splitting of chemisorbed SiHBr2 into adsorbed SiBr2 and a hydrogen adatom on Si-terminated C54-type TiSi2(111) by r2SCAN+rVV10//rev-vdW-DF2 (remark: the same calculation in rev-vdW-DF2 missed its lab check) -> activation energy from the adsorbed reactant 0.25 eV
surface decomposition of CH3CCHCCH2* to CH2CCHCCH2* + H* on the Al termination of θ-CuAl2(001) by RPBE//rev-vdW-DF2 -> activation energy from the adsorbed reactant 1.17 eV
reaction C6H6* → CHCHCHCHCHCH* on Rh(111) by optB88-vdW//rev-vdW-DF2 (remark: the same calculation in rev-vdW-DF2 missed its lab check) -> activation energy from the adsorbed reactant 1.52 eV, apparent activation barrier, referenced to the gas-phase reactant -0.69 eV
the reaction SiIN(CH3)2* → N(CH3)2* + SiI* on Si-terminated TiSi(210) (axes b < c < a) by rev-vdW-DF2 (remark: this method missed its lab check) -> activation energy from the adsorbed reactant 0.90 eV
elementary step C2H4_ad → 2 CH2_ad on Si-terminated Mo5Si3(110) by optB88-vdW//rev-vdW-DF2 (remark: the same calculation in rev-vdW-DF2 missed its lab check) -> activation energy from the adsorbed reactant 1.45 eV, apparent activation barrier, referenced to the gas-phase reactant 0.03 eV
CH3CHC* → CH2CHC* + H* on the Al-terminated RuAl(100) surface by RPBE//rev-vdW-DF2 -> activation energy from the adsorbed reactant 1.38 eV
SiF3* → SiF2* + F* on the Si-terminated TaSi2(10-12) surface by r2SCAN+rVV10//rev-vdW-DF2 (remark: the same calculation in rev-vdW-DF2 missed its lab check; the top lies below the separated reactants or products) -> activation energy from the adsorbed reactant 0.22 eV
PH2(ads) → PH(ads) + H(ads) on the Co(0001) surface by rev-vdW-DF2 (remark: this method missed its lab check; the saddle is mainly another motion than the bond's breaking) -> activation energy from the adsorbed reactant 0.15 eV
the reaction Al(N(CH3)2)Cl* → AlCl* + N(CH3)2* on Al-terminated γ-TiAl(110) by r2SCAN+rVV10//rev-vdW-DF2 (remark: the same calculation in rev-vdW-DF2 missed its lab check; the slab's lower magnetic state isn't used) -> activation energy from the adsorbed reactant 1.00 eV
the reaction CH3N* → CH2N* + H* on Mo(111) by r2SCAN+rVV10//rev-vdW-DF2 (remark: the same calculation in rev-vdW-DF2 missed its lab check) -> activation energy from the adsorbed reactant 0.46 eV
CHNH* → CNH* + H* on the Si-terminated Mo3Si(110) surface by rev-vdW-DF2 (remark: this method missed its lab check) -> activation energy from the adsorbed reactant 1.08 eV
SiCl(CH3)2(ads) → Si(CH3)2(ads) + Cl(ads) on the W(110) surface by r2SCAN+rVV10//rev-vdW-DF2 (remark: the same calculation in rev-vdW-DF2 missed its lab check) -> activation energy from the adsorbed reactant 0.04 eV
the reaction SiBr3N(CH3)2* → SiBr2N(CH3)2* + Br* on Si-terminated tetragonal MoSi2(112) by optB88-vdW//rev-vdW-DF2 (remark: the same calculation in rev-vdW-DF2 missed its lab check) -> activation energy from the adsorbed reactant 0.62 eV, apparent activation barrier, referenced to the gas-phase reactant -0.49 eV
the reaction SiH2N(CH3)2* → SiHN(CH3)2* + H* on Ni/Si-terminated NiSi(010) (axes b < a < c) by RPBE//rev-vdW-DF2 -> activation energy from the adsorbed reactant 0.20 eV
splitting of Ni(CO)4* into Ni(CO)3* and CO* on the NiSi2(111) surface with silicon as the outermost layer by rev-vdW-DF2 (remark: this method missed its lab check) -> activation energy from the adsorbed reactant 0.44 eV, apparent activation barrier, referenced to the gas-phase reactant 0.07 eV
the reaction CHNH* → HCN* + H* on Ni(111) by RPBE//rev-vdW-DF2 -> activation energy from the adsorbed reactant 1.27 eV
reaction Sc(cyclo[CCHCHCHCH])(Cp)* → Sc(Cp)* + cyclo[CCHCHCHCH]* on Al/Sc-terminated Al3Sc(111) by RPBE//rev-vdW-DF2 (remark: DFT didn't follow the whole path) -> activation energy from the adsorbed reactant 0.98 eV
breakdown of CCHCC already adsorbed on Al/Co-terminated CoAl(110) into CHC* and C2* by optB88-vdW//rev-vdW-DF2 (remark: the same calculation in rev-vdW-DF2 missed its lab check) -> activation energy from the adsorbed reactant 1.22 eV
reaction Ru(dmbd)(CO)* → Ru(dmbd)* + CO* on Ru(10-11), dmbd: 2,3-dimethylbutadiene by rev-vdW-DF2 (remark: this method missed its lab check) -> activation energy from the adsorbed reactant 0.34 eV
surface reaction CHNH2(ads) → CNH2(ads) + H(ads) on the Mo/N-terminated (001) plane of β-Mo2N by rev-vdW-DF2 (remark: this method missed its lab check) -> activation energy from the adsorbed reactant 0.21 eV
the reaction Ta(CH3NCH2)* → Ta* + CH3NCH2* on N-terminated ε-TaN(10-11) by RPBE//rev-vdW-DF2 -> activation energy from the adsorbed reactant 1.61 eV
AlCl2I* → AlCl2* + I* on the Al-terminated Al3Ta(110) surface by RPBE//rev-vdW-DF2 -> activation energy from the adsorbed reactant 0.34 eV, apparent activation barrier, referenced to the gas-phase reactant -1.15 eV
(CH3)3CNH2(ads) → CH3C(CH2)(CH3)NH2(ads) + H(ads) on the Ir(111) surface by r2SCAN+rVV10//rev-vdW-DF2 (remark: the same calculation in rev-vdW-DF2 missed its lab check) -> activation energy from the adsorbed reactant 0.56 eV, apparent activation barrier, referenced to the gas-phase reactant -1.27 eV
the reaction CH2CCCHCHCH* → CH2CCCHCHC* + H* on Al/Ir-terminated IrAl(110) by optB88-vdW//rev-vdW-DF2 (remark: the same calculation in rev-vdW-DF2 missed its lab check) -> activation energy from the adsorbed reactant 0.86 eV
dissociation of SiHN(C(CH3)(NCH3))(CH3)* into Me-amd* and SiH* on Ru/Si-terminated RuSi(110) (CsCl structure), Me-amd: N,N'-dimethylacetamidinate by r2SCAN+rVV10//rev-vdW-DF2 (remark: the same calculation in rev-vdW-DF2 missed its lab check) -> activation energy from the adsorbed reactant 0.48 eV
the reaction cyclo[C(CH2CH3)CH2CH2CH2CH]* → cyclo[C(CH2CH3)CH2CH2CHCH]* + H* on Al/Ni-terminated NiAl(110) by RPBE//rev-vdW-DF2 (remark: the reactant is unbound in this method, so this means little) -> activation energy from the adsorbed reactant 1.32 eV
reaction Ti(N(CH3)2)2(C2H5)Cl* → Ti(N(CH3)2)2Cl* + C2H5* on Al-terminated Al3Ti(110) by RPBE//rev-vdW-DF2 -> activation energy from the adsorbed reactant 0.40 eV
the reaction Si3H8* → SiH3SiH2SiH2* + H* on Si-terminated NbSi2(10-12) by rev-vdW-DF2 (remark: this method missed its lab check; it probably has a faster way to split) -> activation energy from the adsorbed reactant 0.03 eV, apparent activation barrier, referenced to the gas-phase reactant -1.50 eV
CH2CHCH2* decomposition to CH2CH* + CH2* on an Ni-terminated δ-Ni2Si(100) slab with axes labelled so that b < a < c by rev-vdW-DF2 (remark: this method missed its lab check) -> activation energy from the adsorbed reactant 1.21 eV
SiClCH2CHCH2* → CH2CHCH2* + SiCl* on Si-terminated PtSi(011) (b < a < c) by optB88-vdW//rev-vdW-DF2 (remark: the same calculation in rev-vdW-DF2 missed its lab check; the barrier may be far too high, as the path may not begin at the reactant's lowest pose) -> activation energy from the adsorbed reactant 0.59 eV
N2H4* → NH2NH* + H* on N/Ti-terminated TiN(100) by r2SCAN+rVV10//rev-vdW-DF2 (remark: the same calculation in rev-vdW-DF2 missed its lab check) -> activation energy from the adsorbed reactant 0.67 eV, apparent activation barrier, referenced to the gas-phase reactant -0.52 eV
reaction Hf(HI)N* → HfN* + HI* on Hf/N-terminated HfN(100) by r2SCAN+rVV10//rev-vdW-DF2 (remark: the same calculation in rev-vdW-DF2 missed its lab check; the program warned about an electronic state; freeing the products takes more than this barrier; the saddle is mainly another motion than the bond's breaking; a reactant or product has no intact minimum) -> activation energy from the adsorbed reactant 0.33 eV